crystal & space group & system & method & remark & Marcus-theory energy barrier to electron capture, initial charge +1 [eV] & classical barrier to hole trapping by the defect in charge state 0, from configuration-coordinate curves [eV] & Marcus hole-capture barrier, q = 0 [eV] \\
\hline
InGaZnO4 & P2/m & F on O's site next to Li on Zn's site, with its cations ordered, on the O site with 3 In + 1 Zn neighbours at a mean 2.12 Å, net spin 1 μB at charge +1 and 0 μB at charge 0, in a metastable form at charge +1 & DD-r2SCAN & from an extrapolated curve; such barriers missed their lab check, and real ones can be far lower & 0.88 & 0.01 & 0.03 \\